Within r2SCAN+rVV10, Cs1 K1 P2 Yb2 [#99] is found to have a root-mean-square displacement of phosphorus along the c axis at 298 K of 0.132 Å and a 298 K rms displacement ⟨u_⊥c²⟩^(1/2) of phosphorus atoms of 0.120 Å.
Within DFT-r2SCAN, As2 Ca1 [#11] is found to have a Ca rms displacement from equilibrium along a, ⟨u_a²⟩^(1/2), at 298 K of 0.105 Å, an rms displacement u_rms of Ca along [010] at T = 298 K of 0.097 Å, a root-mean-square displacement of calcium along the c axis at 298 K of 0.108 Å, an As rms displacement from equilibrium along a, ⟨u_a²⟩^(1/2), at 298 K of 0.101 Å, an rms displacement u_rms of As along [010] at T = 298 K of 0.090 Å and a root-mean-square displacement of arsenic along the c axis at 298 K of 0.113 Å.